Calculated properties

| Crystal | Case | Theory | Remark | Result |
|---|---|---|---|---|
| 1-dimethylamino-2-propanol adsorbed on hydroxylated α-Al2O3(0001), with 15.3 bridging OH per nm² | coverage 0.73 per nm², intact | RPBE-D3//r²SCAN+rVV10 | not checked against measurements | adsorption energy (negative if bound) -0.97 eV |
| SiFI3 adsorbed on Si-terminated CoSi2(111) | - | rev-vdW-DF2 | this method missed its lab check | adsorption energy (negative if bound) -0.66 eV; formation energy (against HF(g), SiH4(g), HI(g) and H2(g)) -3.83 eV |
| GaMe3 adsorbed on fluorinated β-Ga2O3(010), with 2.9 terminal F and 8.7 bridging F per nm² | coverage 0.73 per nm², intact | HSE06-D3//r²SCAN+rVV10 | not checked against measurements; partly dissociated, with a bond stretched by over 18%; the surface is metastable, as it has a lower form; at best metastable, as a reacted form is lower in r2SCAN+rVV10 | adsorption energy (negative if bound) -1.22 eV |
| atomic F adsorbed on Ru(0001), with a quarter layer of O in hcp hollows (2×2) | coverage 0.99 per nm² | rev-vdW-DF2 | not checked against measurements | adsorption energy (negative if bound) -4.21 eV; adsorption energy (against half a free F2 molecule) -3.03 eV |
| O-precovered Rh(111) (7.9 O per nm²) with adsorbed H2 | 1.01 nm² cell | RPBE//rev-vdW-DF2 | the same calculation in rev-vdW-DF2 missed its lab check on clean surfaces | adsorption energy (negative if bound) 0.02 eV |
| H2O/Ge(100)-(2×1)-H (one H bonded to each dimer atom) | coverage 0.78 per nm², intact | ωB97M-V//r²SCAN+rVV10 | not checked against measurements | adsorption energy (negative if bound) -0.27 eV |
| HI* on Al/Co-terminated CoAl(110) | - | RPBE//rev-vdW-DF2 | the same calculation in rev-vdW-DF2 missed its lab check | adsorption energy (negative if bound) -0.14 eV |
| [AlMe2Cl]2 adsorbed on α-cristobalite SiO2(101) with 4.9 single silanols per nm² | coverage 0.61 per nm², intact | RPBE-D3//r²SCAN+rVV10 | the same calculation in r2SCAN+rVV10 missed its lab check; partly dissociated, with a bond stretched by over 18% | adsorption energy (negative if bound) -0.69 eV |
| O2 adsorbed on Al/Rh-terminated RhAl(110) | - | rev-vdW-DF2 | this method missed its lab check; some starts fell apart, so it may be short-lived | adsorption energy (negative if bound) -1.52 eV; formation energy (against H2O(g) and H2(g)) 3.33 eV |
| benzene adsorbed on Mo(110), with half a layer of O in threefold hollows (2×1) | coverage 0.89 per nm², intact | r²SCAN+rVV10 | not checked against measurements | adsorption energy (negative if bound) -0.75 eV |
| SiH2Cl2 adsorbed on β-Si3N4(0001) with 6.0 NH2 and 6.0 NH per nm² | coverage 0.67 per nm², intact | RPBE-D3//r²SCAN+rVV10 | not checked against measurements | adsorption energy (negative if bound) -0.57 eV |
| Si2Cl6 on H-terminated Si(111), all top-layer Si dangling bonds capped by H | coverage 0.87 per nm², intact | rev-vdW-DF2//r²SCAN+rVV10 | not checked against measurements | adsorption energy (negative if bound) -0.34 eV |